Computed values

compound	symmetry	case	functional	remark	result
triclinic Na₂MgH₄Se₂O₁₀	P1̄, no. 2	Cd-on-Na substitution (Cd_Na), 1 in 4	GGA-PBEsol	-	net spin moment of the cell 1 μB; largest spin moment on one atom 0.334 μB
orthorhombic Cs₄HF₂Br	Pmmm, no. 47	-	HSE	-	hole mass (harmonic mean over directions) 1.423 m_e
tetragonal ScZrRuGa	P4mm, no. 99	-	r2SCAN+SOC	-	formation energy -0.69 eV per atom
monoclinic VPd₂NiGe₂ (100)	P2₁/m, no. 11	6.2 Å film	HSEsol	doubtful: it includes the strain energy of another functional's geometry	surface energy 1.15 J/m²
trigonal IrGe₄	P3₁21, no. 152	Zn-on-Ge substitution (Zn_Ge) (site 2 of 3), 1 in 24	r²SCAN	-	lattice constant a 6.227 Å; lattice constant c 7.823 Å; mean distance from the doped site to its 4 nearest neighbours 2.621 Å; change in volume per atom 0.056 %
tetragonal Cr₈Co (100)	I4/mmm, no. 139	8.4 Å film	PBEsol+DMFT	-	theoretical band gap 0.00 eV
tetragonal ZrTaNb₂	P4/mmm, no. 123	-	optB88-vdW	-	elastic constant C33 187.7 GPa; elastic constant C44 23.26 GPa; Poisson's ratio (Hill average) 0.410
trigonal PdFeTe₂ (112̄0)	P3̄m1, no. 164	8.0 Å film	LDA	doubtful: it includes the strain energy of another functional's geometry	surface energy 0.85 J/m²
hexagonal Sc₆MnBi₂	P6̄2m, no. 189	Si-on-Bi substitution (Si_Bi), 25% Si	GGA-PBEsol	-	density of states within about 0.4 eV of the Fermi level 0.822 states/eV per atom; spin polarisation near the Fermi level -2.01 %; net spin moment of the cell 0.205 μB; largest spin moment on one atom 0.364 μB
orthorhombic AgCuIn₂Bi₂	F222, no. 22	-	HSEsol	-	density of states within about 0.2 eV of the Fermi level 0.344 states/eV per atom
tetragonal Ir₂PdSi₂ (100)	P4/mbm, no. 127	7.0 Å film	HSEsol+SOC	doubtful: it includes the strain energy of another functional's geometry	surface energy 2.46 J/m²
hexagonal Ta₄AuC₂As	P6̄m2, no. 187	-	HSE	-	density of states within about 0.4 eV of the Fermi level 0.292 states/eV per atom
Y₂GeAs	-	(010) thin film, about 11 Å thick (on the ordered crystal's own axes), with Sc for the outermost Y	HLE17	doubtful: the run may have ended in a false, metastable or unconverged electronic or spin state	work function 5.27 eV
CdAl4SbAs3Se	Pm	-	WC	-	theoretical band gap 0.71 eV
Ta2GaC MAX phase	P63/mmc	Mn substituting for Ta, 1 in 16	r2SCAN+rVV10	-	substitution energy 1.10 eV
trigonal HfTi₄S₁₀	P3̄m1, no. 164	-	r2SCAN+D3(BJ)	-	theoretical widest gap near the Fermi level 0.316 eV; theoretical gap between filled and empty levels 0.316 eV
tetragonal LaZn₃Si	I4mm, no. 107	-	MACE-MPA-0 (machine-learned potential)	-	formation energy -0.46 eV per atom
trigonal RbMgRhCl₆	P312, no. 149	-	HISS	doubtful	electron effective mass 5.21 electron masses
wolframite-type ZnWO₄	-	P-on-Zn substitution (P_Zn), 1 in 8	r²SCAN	-	substitution energy 2.92 eV
orthorhombic ZnVO₃ (010)	Cmcm, no. 63	15.2 Å film	HSEsol	-	electron affinity 3.92 eV
monoclinic Sn₂Zr₃Se₈ (110)	C2/m, no. 12	13.3 Å film	HISS	-	theoretical smallest direct gap 1.563 eV
tetragonal AuCu₂Zn	I4/mmm, no. 139	-	r²SCAN	-	formation energy -0.12 eV per atom
rhombohedral NiTeS₂	R3̄m, no. 166	-	GGA-PBEsol	without LO-TO splitting	highest zone-center phonon 329 cm⁻¹
hexagonal Ti₂Co₃Ge	P6₃/mmc, no. 194	-	SevenNet-0 (machine-learned potential)	-	lowest optical phonon at the zone centre (negative if imaginary) 80.77 cm⁻¹
rhombohedral Ta₂Nb₃Ni	R3̄m, no. 166	-	GGA-PBEsol	-	density of states within about 0.4 eV of the Fermi level 1.026 states/eV per atom
cubic Sc₃Ga	Pm3̄m, no. 221	neutral O in an interstitial position (Oᵢ), 32-atom cell, Sc-rich	GAM	doubtful: it includes the strain energy of another functional's geometry	formation energy -5.25 eV
tetragonal HfRhPtZn	I4̄m2, no. 119	neutral Zn vacancy defect (v_Zn), 32-atom cell	GGA-PBEsol	-	density of states within about 0.4 eV of the Fermi level 0.337 states/eV per atom
tetragonal Sr₃Co₂O₄Cl₂	I4/mmm, no. 139	-	MACE-MPA-0 (machine-learned potential)	-	elastic constant C44 25.88 GPa; Poisson's ratio (Hill average) 0.253; longitudinal speed of sound in a polycrystal 4.594 km/s; transverse speed of sound in a polycrystal 2.642 km/s; elastic Debye temperature 341.0 K
TiRuAl5	P4/mmm	neutral Ru-on-Al antisite (11-fold site), 28-atom cell	HISS	-	density of states within about 0.4 eV of the Fermi level 0.339 states/eV per atom
CdSnZnO3	P21/m	(010) surface, 4.4 Å film	LDA	-	ionization energy 5.55 eV
rhombohedral Zr₃NO	R3̄, no. 148	neutral Zr self-interstitial (Zrᵢ), 30-atom cell	HSEsol	-	density of states within about 0.4 eV of the Fermi level 0.326 states/eV per atom
cubic MgRh₂Si	Fm3̄m, no. 225	neutral Mg vacancy defect (v_Mg), 32-atom cell	GGA-PBEsol	-	density of states within about 0.4 eV of the Fermi level 0.250 states/eV per atom